LiInI4O12 [P-1], isolated sheet, 2 layers by HSE06+D3 -> cleaving energy 0.47 J m-2
ordered Hf0.5Ti0.5Se2 [C2/m], isolated sheet, 2 layers by optPBE-vdW -> cleaving energy 0.34 J m-2